## one N atom on free-standing monolayer h-BN with a single B vacancy whose 3 rim atoms are replaced by O
r²SCAN+rVV10 results
remark: not checked against measurements
further energy gain over its best ordinary site (at a site where it displaces an atom of the sheet, at coarser settings): 0.56 eV